| Formula | Symmetry | Case | Method | Remark | Result |
|---|---|---|---|---|---|
| gas-phase dissociative ionization e⁻ + GaMe3(PMe3) → GaMe3⁺ + PMe3 + 2 e⁻ | - | - | B2GP-PLYP-D3(BJ)//ωB97X-D3(BJ) | not checked against measurements | 0 K thermochemical threshold energy 9.35 eV |
| low-density amorphous structure of InGaZnO4 at 5.24 grams per cubic centimetre | - | Zn atom (neighbours O at 1.87, 1.88 and 1.92 Å; nearest metal In at 3.02 Å; 2.2 Å from the defect) at an O vacancy (charge +2; the missing O was bonded to 1 In, 1 Ga and 1 Zn; nearest metals In at 2.2 Å, Zn at 2.2 Å, Ga at 2.8 Å, Zn at 3.1 Å and In at 3.5 Å) | r2SCAN | not checked against measurements; a learned potential made the glass; includes a lasting rearrangement of the glass; without the cell's charged background, about 0.2 eV higher per unit of positive charge; with the core hole its sign may differ | initial-state Zn 1s core-level shift (CLS) from the mean Zn binding energy in the defect-free film 0.86 eV; initial-state Zn 1s core-level shift (CLS) from the same atom's binding energy in the pristine structure 1.10 eV |
| gas-phase reaction WO2(NEtMe)2 → WO2(NEtMe) + NEtMe | - | - | PBE0-D3(BJ) | - | reactant W-N distance to the leaving group 1.936 Å; summed Wiberg-Mayer bond order to the departing ligand 0.94; relaxed force constant of the bond that breaks 413 N/m; net Bader charge on the leaving group in the reactant -0.42 e; electronic dissociation energy to unrelaxed fragments 398 kJ mol⁻¹ |
| monoclinic HfO2 | - | Ru substitutional on Hf, total magnetic moment 1 μB for q = -1 and 0 μB for q = -2 | HSE06 | - | transition level ε(−2/−1) measured from the VBM 4.13 eV; transition level ε(−2/−1) measured down from the CBM 1.59 eV |
| hexagonal La2O3 | P-3m1 | O vacancy neighboring a N substitutional on O, lowest-energy configuration for each charge state | r2SCAN | not checked against measurements | lowest eigenvalue of the elastic dipole tensor in charge state +1, with the Fermi level at the VBM (positive for lattice expansion) -0.5 eV; elastic dipole tensor, middle principal component, q = +1, E_F at VBM, positive if the defect expands the lattice 1.3 eV; maximum principal elastic dipole, charge +1, E_F − E_VBM = 0 (positive for expansion) 4.4 eV |
| gaseous Mo(C15H22)(CO)3 (C15H22 has SMILES Cc1ccc2c(c1)C(C)(C)CCCC2C) | - | from the crystal with space group P212121, 4 formula units per primitive cell, hypothetical packing copied from the Cr analogue | rev-vdW-DF2 | - | total dipole moment 7.55 D; average Mo–C bond length 2.238 Å |
| bare Cu(111) | - | surface Cu atom (bonded to 9 Cu, and to Al of the adsorbate; level with the adsorbate-free surface's top heavy atom; one of 2 alike) beside intact adsorbed AlHMe2, coverage 1.14 per nm² | r²SCAN ΔSCF on r²SCAN+rVV10 geometries | its lab check passed, but had no case like this | Cu 2p3/2 XPS peak position on a Fermi-referenced binding-energy scale calibrated with one measured line 932.71 eV; Cu 2p3/2 core-level shift with respect to the substrate line -0.10 eV; ΔBE_initial(Cu 2p3/2) vs. substrate peak -0.14 eV; Cu 2p3/2 final-state shift vs. the substrate line 0.04 eV |
| surface reaction IrF6* → IrF5* + F* on the Si-terminated IrSi(011) surface (axes b < a < c) | - | - | harmonic transition-state theory on optB88-vdW//rev-vdW-DF2 | the same calculation in rev-vdW-DF2 missed its lab check on barriers; it probably has a faster way to split; the saddle is mainly another motion than the bond's breaking | 200 °C forward rate constant, log10(k/s⁻¹) 10.9; 300 °C forward rate constant, log10(k/s⁻¹) 11.2; 400 °C forward rate constant, log10(k/s⁻¹) 11.4; log10 k_b (s⁻¹ per site, unit coverages) at 300 °C -11.4; log10 of the reaction probability per gas-surface collision at 300 °C 0.0 |
| isolated neutral Ne–V atom pair | - | lowest-energy state found, classical scattering from the repulsive branch, as a function of c.m. collision energy | scalar-relativistic LDA | not checked against measurements | σ_m at 100 eV 2.52 Å²; σ_m at 300 eV 1.35 Å²; σ_m at 1000 eV 0.651 Å²; σ_m at 3000 eV 0.282 Å² |
| a-Al2O3 with a surface OH coverage of 7.2 per nm² | - | reaction O-[C4H12NSi]* + MoF6 → O-MoF5* + [C4H12NSi]F at a full inhibitor layer of bis(dimethylamino)dimethylsilane (bound by SiMe2(NMe2)2 + H* → SiC4H12N* + C2H7N; 1.8 per nm²), surface cell area 1.11 nm² | optB88-vdW//r²SCAN+rVV10 | not checked against measurements; an unconfirmed saddle; one patch of a glass that a learned potential made; the slab has a lower form | E_TS relative to the separated reactants -0.10 eV |
| amorphous Si3N4, surface groups: 4.3 NH2/nm² + 4.3 NH/nm² | - | reaction [C2H3O2]* + Ru(EtCp)(NC4H4) → EtCp* + [C2H3O2]Ru(NC4H4) (Ru(EtCp)(NC4H4) = (ethylcyclopentadienyl)(pyrrolyl)ruthenium) at a full inhibitor layer of acetic acid (bound by AcOH + NH2* → C2H3O2* + NH3; 4.3 per nm²), supercell area 1.16 nm², p_gas = 10 Pa | transition-state theory on r²SCAN+rVV10 | not checked against measurements; from a constrained structure, not a true saddle; its edge-sharing tetrahedra may be unusually reactive; one patch of a glass that a learned potential made; the slab has a lower form; with estimated vibrations | log₁₀ of the Arrhenius prefactor for the surface reaction starting from the adsorbed state, in s⁻¹, at 250 °C 12.2; base-10 logarithm of the unimolecular rate constant from the adsorbed state in s⁻¹ at 250 °C -41.0 |
| gaseous 2,4-dimethyl-1,3-pentadiene (Hdmpd) | - | C atom (bonded to 3 H and C; the lower in binding energy of 2 such; one of 2 alike), free molecule | r²SCAN on r²SCAN+rVV10 geometries | - | Bader charge on C in the ground state 0.01 e; QTAIM charge of C in the presence of the core hole, including the hole's charge -1.13 e; range of initial-state C 1s core-level shifts among like atoms (max − min) 0.08 eV |
| amorphous GeO2 | - | reaction Ge-O + H2 → Ge-H + H-O of one molecule with one Ge-O bond, at one 1.74 Å bond picked as typical, with the attacked Ge bonded to 4 O, and the leaving O to 2 Ge at an angle of 126° to the bond | PBE0-D3(BJ) on r²SCAN+rVV10 geometries | a learned potential made the glass | calculated band gap at Γ of the host cell before the molecule is added 5.89 eV; calculated zone-center band gap of the supercell with the intact molecule next to the reaction site 5.92 eV |
| a-SiO2 with a surface OH coverage of 4.1 per nm² | - | methoxo(methyl)bis(methylcyclopentadienyl)hafnium adsorbed on a full inhibitor layer of (dimethylamino)trimethylsilane (bound by SiMe3(NMe2) + H* → SiC3H9* + C2H7N; 2.8 per nm²), surface cell area 1.45 nm² | transition-state theory on HSE06-D3(BJ)//r²SCAN+rVV10 | not checked against measurements; one patch of a glass that a learned potential made; the slab has a lower form; with estimated vibrations | log10 of the molecular desorption rate constant in s⁻¹ at 150 °C 10.8; log10 of the molecular desorption rate constant in s⁻¹ at 250 °C 12.3 |
| reaction Ir(C2H4)2(acac)(g) + 5/2 H2(g) → Ir(s) + 2 C2H4(g) + 2 CO(g) + 3 CH4(g) | - | acac: acetylacetonate | RPBE//rev-vdW-DF2 | this method missed its lab check, putting depositions too far uphill | ΔE_elec of reaction -1.39 eV; Gibbs free energy change at 200 °C for gaseous reactants and products each at 1 bar -4.16 eV; Gibbs free energy change at 300 °C for gaseous reactants and products each at 1 bar -4.74 eV; Gibbs free energy change at 400 °C for gaseous reactants and products each at 1 bar -5.30 eV |
| amorphous In-Ga-Zn oxide (In:Ga:Zn = 2:1:1) | - | In atom (bonded to 6 O; to 5 O without the defect; 2.89 Å from the defect) at interstitial H (charge -1; as H on metal; nearest metals In at 1.9 Å, In at 1.9 Å, In at 2.9 Å, Zn at 3.3 Å and Ga at 3.4 Å) | HSE06 on r²SCAN geometries | such values missed their lab check, which had only other elements; a learned potential made the glass; usually not the lowest form at this charge | C_Q (e²qQ/h) of ¹¹⁵In 279 MHz |